{"compound": "Y2Gd2O4TeF2", "space_group": "#14", "method": "r2SCAN meta-GGA", "theoretical density [g/cc]": 6.52, "energy relative to competing phases [meV per atom]": 14, "crystal binding energy relative to isolated atoms [eV per atom]": 6.61}
{"compound": "FeNi2F6", "space_group": "#60", "method": "r2SCAN+U", "theoretical density [g/cc]": 4.67, "energy relative to competing phases [meV per atom]": 15}